- AuMn₂S₄Sn (No. 121): MACE-MPA-0 (machine-learned potential) mean atomic volume 23 Å3/atom
- Br₄Li₂Mg (No. 65): r²SCAN mean atomic volume 23 Å3/atom
- HgLi₂S₂Se₂Si (No. 42): GGA-PBEsol mean atomic volume 22 Å3/atom
- Sn₄Zr₅ (No. 193): r²SCAN mean atomic volume 22 Å3/atom